Calculated properties

Within HISS, interstitial O near the interface of amorphous ZrO2 on amorphous SiO2 (0.6 Å into the amorphous ZrO2 from interface 1, bonded to 2 O at charge +2, bonded to 2 Si + 1 Zr at charge -2, Fermi level at the VBM of amorphous ZrO2, against O2 molecules) (remark: one site in one model; includes a wider rearrangement of the stack; the defect moves or rebonds away from this site; not converged with the cell's size; an unsure charge correction; its depth differs with its charge; not checked against measurements) is found to have a formation energy (charge -2) of 5.15 eV.

the As_Al substitutional defect near the Al₂O₃/In₀.₅Ga₀.₅As(001) interface (cation-terminated In₀.₅Ga₀.₅As face) (5.8 Å into the amorphous Al2O3 from interface 1, the upper cation-terminated (001) face of In0.5Ga0.5As against Al2O3, at a site bonded to 5 O, Fermi level at the VBM of In0.5Ga0.5As, against grey As and fcc Al) was studied in DFT-r2SCAN (remark: one site in one model; includes a wider rearrangement of the stack; not converged with the cell's size; not checked against measurements), where its formation energy (charge 0) equals 5.34 eV.